Calculated properties

Crystal, Space group, Case, Theory, Remark, Result
YCuSnSeS2, Cmcm, electrons, r2SCAN with spin–orbit coupling, "The undoped crystal's own electrons and holes change the coefficient by 10 μV/K or more up to 10¹⁸ per cm³ at 900 K, and the second set's often at heavier doping and lower temperature too. Those values hang on the gap, and on giving electrons and holes the same relaxation time. r2SCAN usually makes a gap too narrow. HSE06 gives these bands a gap of 1.69 eV", highest power factor over relaxation time (300 K) 15 ×10¹⁰ W/(m K² s); highest power factor over relaxation time (600 K) 30 ×10¹⁰ W/(m K² s); highest power factor over relaxation time (900 K) 46 ×10¹⁰ W/(m K² s)
PdTeI2, No. 2, holes, HSE06 with spin–orbit coupling, -, Seebeck coefficient at 600 K (doping 1e+18 per cm³) 244 μV/K; Seebeck coefficient at 600 K (doping 1e+19 per cm³) 399 μV/K; Seebeck coefficient at 600 K (doping 1e+20 per cm³) 227 μV/K; Seebeck coefficient at 600 K (doping 1e+21 per cm³) 98 μV/K
La2CaTe4, No. 10, -, r2SCAN+rVV10, -, mean on site force constant (Ca) 58 N/m; mean on site force constant (La) 99 N/m; mean on site force constant (Te) 69 N/m
Ag2CaF8, No. 97, -, r²SCAN, -, elastic constant (C11) 49.9 GPa; elastic constant (C12) 33.3 GPa; elastic constant (C13) 28.0 GPa; elastic constant (C33) 77.2 GPa; elastic constant (C44) 20.0 GPa; elastic constant (C66) 24.6 GPa
Gd2SrO4, No. 62, -, PBEsol, -, highest polar longitudinal frequency 595 cm-1
W7MoSe16, P-6m2, -, r2SCAN and r2SCAN+rVV10, signs depend on the cell's orientation, Pockels coefficient (r22) -0.03 pm/V
Li2C6H4O8S2·2H2O, No. 2, holes, r2SCAN with spin–orbit coupling, "The holes are so heavy that they may hop rather than move in bands, which the calculation assumes", Seebeck coefficient at 900 K (doping 1e+18 per cm³) 766 μV/K; Seebeck coefficient at 900 K (doping 1e+19 per cm³) 568 μV/K; Seebeck coefficient at 900 K (doping 1e+20 per cm³) 368 μV/K; Seebeck coefficient at 900 K (doping 1e+21 per cm³) 160 μV/K
La2ZnSnS5, Cmc21, -, HSE06 with spin–orbit coupling, -, undoped carriers of each sign (600 K) 2.4e+15 per cm³; undoped carriers of each sign (900 K) 1.7e+17 per cm³
V3KO8, No. 11, T/K = 300, r²SCAN, -, lattice thermal conductivity (a) 2.6 W/(m K); lattice thermal conductivity (b) 1.7 W/(m K); lattice thermal conductivity (c) 0.81 W/(m K)
Ca3ZnMnO6, R-3c, at 300 K, r2SCAN+U, -, lattice thermal conductivity within one 100 nm grain (a) 2.4 W/(m K); lattice thermal conductivity within one 100 nm grain (b) 2.4 W/(m K); lattice thermal conductivity within one 100 nm grain (c) 4.4 W/(m K)
MoSr3O6, No. 12, mobile electrons, r2SCAN with spin–orbit coupling, -, Seebeck coefficient at 900 K (doping 1e+18 per cm³) -747 μV/K; Seebeck coefficient at 900 K (doping 1e+19 per cm³) -549 μV/K; Seebeck coefficient at 900 K (doping 1e+20 per cm³) -353 μV/K; Seebeck coefficient at 900 K (doping 1e+21 per cm³) -172 μV/K
SnInAuSe3, No. 63, holes, HSE06 with spin–orbit coupling, -, highest power factor over relaxation time (300 K) 5.2 ×10¹⁰ W/(m K² s); highest power factor over relaxation time (600 K) 14 ×10¹⁰ W/(m K² s); highest power factor over relaxation time (900 K) 20 ×10¹⁰ W/(m K² s)